Computed values

Compound  Space group  System  Method  Result
Zr3W2  I4/mmm  +0.8% uniaxial strain along [001]  DFT-PBEsol  volume 19.1 Å³/atom
Mg₂ZrSnO₆ (magnesium zirconium tin oxide)  R3  -  RS-DDH  theoretical smallest direct gap 6.519 eV